DFT results

Sr3Al2O5F2 (I4/mmm)
functional: HSE06
theoretical Eg (direct): 5.94 eV
theoretical electronic band gap Eg with SOC included: 5.04 eV
ρ: 4.84 g/cm³
energy above the convex hull of competing phases: 60 meV atom⁻¹

trigonal MoO6W (P3)
functional: r²SCAN
compression modulus: 47 GPa

ScZr3N4 (Pm-3m)
functional: r²SCAN
theoretical band-gap energy: 0.0 eV

rhombohedral Ga8S5Te3 (R3m)
functional: HSE06
theoretical Eg (direct): 1.60 eV
theoretical electronic band gap Eg with SOC included: 1.43 eV

Sr3La4O3 (I4/mmm)
functional: r²SCAN+rVV10
modulus of rigidity (G): 34 GPa
modulus of elasticity: 80 GPa

Cs3Pd3In5 (P-6m2)
functional: r²SCAN+rVV10
ΔEf: -0.3 eV/atom

triclinic Bi16O49Si11Ti (P1)
functional: HSE06
magnetic moment per atom: 0.0 μB/atom

tetragonal Al2BCaNdRu2 (I4mm)
functional: r²SCAN
compression modulus: 83 GPa

tetragonal Ca3Pt2 (P4/mbm)
functional: r²SCAN
compression modulus: 59 GPa

triclinic GeLi4Mg2S8Si3Te4 (P1)
functional: evGW0 from r²SCAN
lowest direct quasiparticle bandgap at the evGW₀ level: 3.50 eV

hexagonal Al6Nb3Sc4Zr (P6mm)
functional: r²SCAN
average energy of a set of vacancies: 2.31 eV

orthorhombic Ag2S (silver sulfide) (Cmcm)
functional: r²SCAN
ρ: 6.73 g/cm³
energy above the convex hull of competing phases: -46 meV atom⁻¹
cohesion energy: 3.02 eV/atom
experiment: Ag2S (P21/c): cohesive energy = 3.03 eV per atom (heats of formation); Ag2S (argentite): density = 7.04 g/cm³ (given as specific gravity, natural mineral)

orthorhombic MoPt2 (Immm)
functional: r²SCAN
ρ: 17.81 g/cm³
energy above the convex hull of competing phases: -70 meV atom⁻¹
cohesion energy: 6.05 eV/atom
density of states at the Fermi level: 0.60 per eV per atom

monoclinic F24Ge6MoNbTi (C2/c), temperature: 300
functional: self-consistent phonons (a learned potential corrected by r²SCAN+U+rVV10, on DFT's structure as the potential relaxed it when warm)
static frequency of the softest supercell mode at 300 K from SCPH with a machine-learned potential corrected to r2SCAN+U: -59 cm⁻¹
static frequency ω of the lowest-lying zone-boundary phonon that doubles the unit cell, calculated by SCPH at 300 K with a potential corrected to the r2SCAN+U level: -58 cm⁻¹
static phonon frequency ω of the lowest-lying optical Γ mode at 300 K via SCPH with an r2SCAN+U-corrected ML force field: -59 cm⁻¹
SCPH static frequency of the lowest Γ-point optical mode (if polar) at 300 K with a machine-learned potential corrected to r2SCAN+U: -59 cm⁻¹
anharmonicity measure σ at 300 K including zero-point motion (SCPH, r2SCAN+U-corrected potential): 0.39
degree of anharmonicity σ at 300 K excluding zero-point motion (SCPH, potential corrected to r2SCAN+U): 0.40

monoclinic Al4CdLi2Te8 (C2)
functional: derived from HSE06, and from the study of doping limits (r²SCAN+rVV10, against HSE06's band edges)
separation of the n-type and p-type Fermi-level pinning energies: 0.79 eV

trigonal AsSb3Te2 (P-3m1)
functional: r²SCAN+rVV10
ρ: 6.40 g/cm³
energy above the convex hull of competing phases: 28 meV atom⁻¹
cohesion energy: 2.79 eV/atom
density of states at the Fermi level: 0.04 per eV per atom